First-principles data

[DFT (LDA)] W3VS8 (Pmm2) (remark: doubtful: it includes the strain energy of another functional's geometry): heat of formation = -1.0 eV per atom
[PET-MAD-S 1.6 (machine-learned potential)] CoPd3GeSi3 (Pm, monoclinic), +2% biaxial strain in the (001) plane: strain-induced change in total energy = 7.774 meV/atom, average in-plane stress (tensile positive) = 4.220 GPa
[DFT-PBEsol] YLuO3 (P21/m): calculated band gap = 4.3 eV
[SevenNet-l3i5 (machine-learned potential)] Zn2TiMnO6 (P4/mmm, tetragonal): min. optical phonon freq. at Γ (imag. as negative) = -250.1 1/cm
[DFT-PBEsol] In2GeSiO7 (Cm, monoclinic), +1% biaxial strain in the (010) plane: strain-induced change in total energy = 1.333 meV/atom, average in-plane stress (tensile positive) = 1.740 GPa
[DFT-HSE06] TiWO5 (C2): calculated lowest direct bandgap = 3.473 eV
[PBE+D3] chalcopyrite CuGaTe2 (I-42d, tetragonal): calculated band gap = 0.3 eV [experiment: band gap 1.23 eV (chalcopyrite)]
[r²SCAN+rVV10] Ti2V2Si3Hf (Pmmm): N(E) within ~0.2 eV of EF = 0.690 states/eV per atom
[MACE-MPA-0 (machine-learned potential)] Ti12Cd2TlSn (P-6m2, hexagonal): volume = 18 Å3/atom
[PW91] MoW3S2Se6, freestanding sheet, +2% biaxial strain in its plane (remark: doubtful): ionization potential = 5.6 eV
[HSEsol] WSSe, freestanding sheet: calculated lowest direct bandgap = 2.137 eV
[DFT (LDA)] Ge3Sn (P-6m2) (remark: without LO-TO splitting): ω_max(Γ) = 280 1/cm